First-principles data

With DFT (r2SCAN), we obtain for a complex of a titanium-for-gallium substitution and an interstitial hydrogen atom in β-gallium oxide (C2/m) (charge +1, at a 6-fold site of Ga, C1 symmetry, local vibrational mode: the highest of 2, mainly a stretch of O-H) a proportion of the vibrational mode's kinetic energy localised on the hydrogen of the defect of 0.94 and a normalized kinetic energy distribution (KED) weight in the mode for a neighboring O atom 0.98 Å away from the defect's H of 0.06.
With r²SCAN with a full core hole, we obtain for an O atom (neighbours Ga at 1.82 Å (which has 5 O), Zn at 1.92 Å (4 O), Zn at 2.03 Å (5 O)) in amorphous In-Ga-Zn oxide (In:Ga:Zn = 1:4:1) (defect-free, quenched sample 5, 1 eV broadening, energy scale calibrated to ZnO's measured peak) (remark: such values missed their lab check; a learned potential made the glass) a leading-edge position of the O K-edge XAS at σ<sub>abs</sub> = 0.25 Mb of 532.20 eV, a centre of gravity of the oxygen K-edge X-ray absorption spectrum over 528–548 eV of 538.53 eV, an energy of the 1st of 2 peaks in the oxygen K-edge X-ray absorption spectrum of 536.0 eV and an O K-edge absorption peak energy (2nd of 2 peaks) of 539.4 eV.
Calculations on the band of the antisymmetric Si-O stretch of O bonded to two Si (one mode per cell) at the reacting site before the step O-SiMe3* + SiH(NMe2)3 → O-SiH(NMe2)2* + SiMe3(NMe2) (earlier: SiMe3(NMe2) binds at O-H and loses NMe2 as HNMe2) on α-cristobalite SiO2(101) with 4.9 single silanols per nm² (1.6 nm² cell) with r²SCAN+rVV10 (remark: such values missed their lab check in r2SCAN+rVV10) yield a harm. freq. of 1084 cm-1 and a harmonic wavenumber with deuterium substituted for hydrogen of 1084 cm-1.
Calculations on the ligand transfer F* + BCl3 → Cl* + BFCl2, which hands Cl to a top Al atom (originally bonded to 2 O and 2 F) on fluorinated α-Al<sub>2</sub>O<sub>3</sub> (0001) surface with an F coverage of 10.2 nm⁻² (1.37 nm² surface cell) with r²SCAN+rVV10 (remark: the starting site has a lower form) yield a Cl-Al separation at the saddle point (bond formed in the reaction) of 2.17 Å, a B-F separation at the saddle point (bond formed in the reaction) of 1.43 Å, a B-Cl separation at the saddle point (bond broken in the reaction) of 2.45 Å, a F-Al separation at the saddle point (bond broken in the reaction) of 1.95 Å and a lower bound on ν‡, the imaginary frequency at the saddle point of 98 cm-1.
With transition-state theory with Eckart tunneling on ωB97M-V//ωB97X-D3(BJ), we obtain for the ScCl<sub>2</sub> + GeH<sub>3</sub>Cl abstraction channel of the gas-phase ScCl<sub>3</sub> + GeH<sub>3</sub> reaction (remark: not checked against measurements; in ωB97M-V at 300 °C it's limited by the products' separation, so only an upper bound; overstated, as the saddle lies below the reactants) a log10 of the per-collision reaction probability at 100 °C in the high-pressure limit of -11.4, a log10 of the per-collision reaction probability at 200 °C in the high-pressure limit of -9.1, a log10 of the per-collision reaction probability at 300 °C in the high-pressure limit of -7.6 and a log10 of the per-collision reaction probability at 400 °C in the high-pressure limit of -6.6.
Calculations on Ge on Al's site next to a vacancy of Al in wurtzite AlN (P63mc) (charge 0, spin 1, about C1 symmetry, nucleus: Ge with 4 N at 1.79 to 1.90 Å, part of the defect, 3.75 Å from the atom with the most spin) with r²SCAN on HSE06 geometries (remark: the isotropic part lacks core polarization) yield a ⁷³Ge isotropic HF parameter a of 0.46 MHz and a ⁷³Ge dipolar hyperfine constant T (A∥ = a<sub>iso</sub> + 2T) of 0.03 MHz.
Calculations on a selenium-for-oxygen substitution in monoclinic zirconia (P2<sub>1</sub>/c) (O site in a shell of 4 Zr, mean radius 2.21 Å, charge states +4 and +3 with net moments of 0 μB and 1 μB respectively, the +3 state being metastable) with HISS (remark: it has rearranged away from the named sites; one charge is never the lowest (negative U); the carrier changes its orbital on the way; the host also self-traps holes; such barriers missed their lab check, and real ones can be far lower) yield a classical hole capture barrier at charge +3 from the configuration coordinate diagram of 0.16 eV and a Marcus activation energy for hole capture by the defect in charge state +3 of 0.17 eV.
With RPBE on r²SCAN geometries, we obtain for the arsenic recoil atom in InGaAs<sub>2</sub> (indium gallium arsenide) (CuAu-ordered zinc blende, PKA bonded to 2 Ga and 2 In, 144-atom supercell, 0 K, recoil along [1 -0.47 -0.69], 56° from the nearest bond direction, impact parameter 1.2 Å to the In atom 4.8 Å ahead, single trajectory at E<sub>PKA</sub> = 13.1 eV) (remark: not checked against measurements) a stored energy of the relaxed damage of 5.13 eV.
Calculations on a near-interfacial V_Ge center in an Al<sub>2</sub>O<sub>3</sub>-on-Ge(001) stack (7.6 Å into the Ge from interface 1, upper (001) face of Ge against Al<sub>2</sub>O<sub>3</sub>, site bonded to 4 Ge, E<sub>F</sub> at the Ge VBM, vs. Ge) with hybrid DFT (HSE06) (remark: one site in one model; includes a wider rearrangement of the stack; a nearby site is lower; a lower state of another sort isn't counted; not checked against measurements) yield a formation energy of the defect with charge q = -4 of 4.43 eV.
With hybrid DFT (HSE06), we obtain for Ce on Si's site in ZrSiO4 (I41/amd) (with the pure elements as reservoirs) (remark: a hybrid suits this metal reservoir poorly; not checked against measurements) a defect formation energy at mid-gap of 2.01 eV, a ground-state defect charge for E<sub>F</sub> − E<sub>V</sub> = E<sub>g</sub>/2 of 0.00 e, a formation energy in the +2 charge state with the Fermi level at the valence band maximum of -0.35 eV, a formation energy in the 0 charge state with the Fermi level at the valence band maximum of 2.01 eV, a formation energy in the -1 charge state with the Fermi level at the valence band maximum of 6.58 eV and a formation energy in the -2 charge state with the Fermi level at the valence band maximum of 12.91 eV.
Calculations on a complex of a titanium-for-silicon substitution and a vacant nitrogen site in beta-silicon nitride (N site in a shell of 3 Si, mean radius 1.73 Å, charge states +3 and +2 with net moments of 0 μB and 1 μB respectively, the +2 state being metastable) with DFT (r2SCAN) (remark: it has rearranged away from the named sites; one charge is never the lowest (negative U); such values missed their lab check) yield a reorganization energy in charge state +3, from the optimized geometry of charge state +2 of 0.66 eV, a S<sub>HR</sub> in charge state +3, from the geometry of charge state +2 of 13, an effective harmonic phonon energy of the q = +3 potential energy curve in the +3/+2 configuration coordinate diagram of 39 meV, a reorganization energy in charge state +2, from the optimized geometry of charge state +3 of 0.64 eV, a S<sub>HR</sub> in charge state +2, from the geometry of charge state +3 of 13 and an effective harmonic phonon energy of the q = +2 potential energy curve in the +3/+2 configuration coordinate diagram of 38 meV.
With ωB97M-V/C-PCM//B3LYP-D4, we obtain for acid hydrolysis of the Si-O bond of Si(CH<sub>2</sub>NH<sub>2</sub>)(OH)<sub>2</sub>-OSiH<sub>3</sub> by H<sub>3</sub>O⁺ in water (cluster model of a low-k film or silane monolayer) (3 additional explicit H₂O, etchant at 1 mol L⁻¹, associative reaction path) (remark: this method missed its lab check) a G(reactant complex) − G(separated reactants) at 25 °C of -50.5 kJ mol⁻¹, a ΔG(INT) vs. separated reactants (adduct, 25 °C) of 27.3 kJ mol⁻¹ and a free energy of the product complex with respect to the isolated reactants at 25 °C of -33.1 kJ mol⁻¹.
With LAK on r²SCAN geometries, we obtain for an In atom (bonded to 5 O at 2.05 to 2.20 Å) in amorphous multicomponent oxide with In, Ga and Zn cations in a mole ratio of 2:1:3 (quenched structure 6, no defects) (remark: such values missed their lab check, which had only other elements; a learned potential made the glass) a ¹¹⁵In NMR quadrupolar coupling parameter C_Q of 205 MHz.
Calculations on a vacant oxygen site in rutile titanium dioxide (spin-polarized, total moment 1 μB at charge state +1 and 2 μB at charge state 0) with DD-r²SCAN (remark: depends on the cell's size; the host also self-traps holes; such values missed their lab check) yield a full width at half maximum of the emission band at 0 K for hole capture at charge 0 of 0.52 eV.
With r²SCAN+rVV10 on rev-vdW-DF2 geometries, we obtain for an ordered monolayer of the thiol C7H8S (R-SH → RS* + ½ H2, R = benzyl) on bare (110)-oriented NiAl surface (remark: not checked against measurements; a small difference, which magnifies errors) a ΔE<sub>rxn</sub> per additional molecule for a coverage change from 3.46 to 4.33 nm⁻² (exothermic if negative) of -1.9 eV.
With r²SCAN ΔSCF on HSE06 geometries, we obtain for an added S atom (bonded to 1 Si at 2.00 Å; 2.7 Å into the amorphous SiO2 from the interface) at a Si dangling bond (backed by three O) with added S (charge -1; 2.9 Å into the amorphous SiO2 from the interface) in a stack of SiO<sub>2</sub>-on-silicon system with (001) substrate orientation (remark: atoms' shifts narrowly missed their lab check; one small model of the interface) a Si-VBM-referenced S 2p3/2 binding energy E<sub>b</sub> with single-line calibration to experiment of 159.37 eV.
With r²SCAN+rVV10, we obtain for an O vacancy near the interface of amorphous Al<sub>2</sub>O<sub>3</sub> on single-layer WSe<sub>2</sub> (a-Al<sub>2</sub>O<sub>3</sub>, distance to interface 1: 4.8 Å, site coordination: 3 Al, E<sub>F</sub> = E<sub>VBM</sub>(ML WSe<sub>2</sub>), reference: O<sub>2</sub> molecule) (remark: one site in one model; not checked against measurements) a formation energy of the defect with charge q = +1 of 6.67 eV and a formation energy of the defect with charge q = 0 of 7.01 eV.
With DFT (r2SCAN), we obtain for aluminum vacancy near the interface of (0001)-oriented Al<sub>0.25</sub>Ga<sub>0.75</sub>N with Al<sub>2</sub>O<sub>3</sub> (in Al<sub>0.25</sub>Ga<sub>0.75</sub>N, 0.8 Å from interface 1 (Al<sub>0.25</sub>Ga<sub>0.75</sub>N (0001), Ga face, against Al<sub>2</sub>O<sub>3</sub>), 3 N + 1 O neighbours) (remark: one site in one model; the defect moves or rebonds away from this site; includes a wider rearrangement of the stack; not converged with the cell's size; the same calculation in HSE06 missed its lab check) a +3/+2 trap level above the Al<sub>0.25</sub>Ga<sub>0.75</sub>N valence band edge of 0.95 eV.
With r²SCAN+rVV10, we obtain for the etch step HCl(g) → Cl (on 1 In) + H (on 1 As) (HCl splitting its H-Cl bond, starting over In and As) on uncovered InAs (110) crystal face (1.57 nm² surface cell) a scissile Cl–H bond length in the transition structure of 1.48 Å.
Calculations on silver interstitial in amorphous Zr<sub>2</sub>Al<sub>2</sub>O<sub>7</sub> (total charge 0, sample mean over the set of cells) with r²SCAN+rVV10 on r²SCAN geometries (remark: not checked against measurements; a learned potential made the glass; charge or spin leaves the guest in some cells) yield an energy barrier to migrate 10 Å from the most stable site of 2.46 eV.
With B2GP-PLYP-D3(BJ)//ωB97X-D3(BJ), we obtain for gaseous CoF4 (name: cobalt tetrafluoride) (remark: not checked against measurements; this method's vertical and adiabatic electronic energies are in an impossible order, so at least one is poor) an ionization energy without geometry relaxation of 15.10 eV.
Calculations on an ordered monolayer of the alkyne C6H10 (R-C≡CH → RCC* + ½ H2, R = butyl) on (111) face of bare platinum with optB88-vdW on rev-vdW-DF2 geometries (remark: not checked against measurements; a small difference, which magnifies errors; at one density or more, includes a rearrangement of the surface) yield a ΔE<sub>rxn</sub> per additional molecule for a coverage change from 3.75 to 4.28 nm⁻² (exothermic if negative) of -1.7 eV and a ΔE<sub>rxn</sub> per additional molecule for a coverage change from 4.28 to 5.00 nm⁻² (exothermic if negative) of -1.4 eV.
Calculations on the reaction GeH3SiH3(g) + H* → SiH3* + GeH4(g) (exchange with a surface group; the molecule's Si atom gives one of its own H atoms to the leaving group, and takes the surface's) at a surface Si atom on hydrogen-covered Si(001) with a (2×1) reconstruction (2.36 nm² supercell) with RPBE//r²SCAN+rVV10 (remark: not checked against measurements) yield a reactant adsorption energy (negative if bound) of 0.36 eV, a reaction energy after byproduct desorption, relative to the separated reactants of 0.02 eV, an E(adsorbed products before desorption) − E(separated reactants) of 0.19 eV and an energy required to desorb the gaseous product of -0.18 eV.
With PBEsol on HSE06 geometries, we obtain for Al on Hf's site next to F on O's site in HfZrO4 (Pc) (polar orthorhombic phase, Hf and Zr in alternate (001) planes, charge -1, spin 1/2, on the O site with 2 Hf and 1 Zr at a mean 2.11 Å, about C1 symmetry, nucleus: F with 1 Al at 1.93 Å, 1 Hf at 2.40 Å and 1 Zr at 2.56 Å, part of the defect, 2.56 Å from the atom with the most spin) a Voronoi spin population of the atom of 0.007 electrons.